Computed values

Task: estimate the r2SCAN meta-GGA result for VMoIrAu in Pmmm (on the lattice of VMoIrRh).
Answer: density of states within about 0.2 eV of the Fermi level 0.649 states/eV per atom, mean Fermi velocity 4.011 10⁵ m/s, Drude plasma energy (mean over directions) 5.386 eV and resistivity times mean free path, ρλ (mean over directions) 9.428 10⁻¹⁶ Ω m²

Task: estimate the TM result for C2 Ge1 Mo4 Si1 in #187.
Answer: density of states within about 0.2 eV of the Fermi level 0.565 states/eV per atom

Task: estimate the TM result for MgAu2Zn in P4/mmm.
Answer: density of states within about 0.2 eV of the Fermi level 0.248 states/eV per atom

Task: estimate the vdW-DF-cx result for Ir2 Mo1 Zn1 in #123.
Answer: density of states within about 0.2 eV of the Fermi level 0.512 states/eV per atom and mean Fermi velocity 6.347 10⁵ m/s

Task: estimate the DFT-LDA result for BeZnPbSiAs4 in I-4 (on the lattice of BeZnGeSiAs4).
Answer: density of states within about 0.2 eV of the Fermi level 0.031 states/eV per atom

Q: What does LAK give for In1 Pd1 Ti1 in #194?
A: The density of states within about 0.2 eV of the Fermi level is 0.746 states/eV per atom.

Task: estimate the rVV10 result for Au1 Br6 Zr1 in #2.
Answer: density of states within about 0.2 eV of the Fermi level 0.580 states/eV per atom, shear modulus (Hill average) 10.72 GPa, Young's modulus (Hill average) 28.08 GPa and Poisson's ratio (Hill average) 0.309

Q: What does LDA (VWN) give for Ag2 Cu1 Mg1 in #139 (+2.4% (110) biaxial strain, out-of-plane dimension fixed)?
A: The density of states within about 0.2 eV of the Fermi level is 0.304 states/eV per atom and the mean Fermi velocity is 12.06 10⁵ m/s.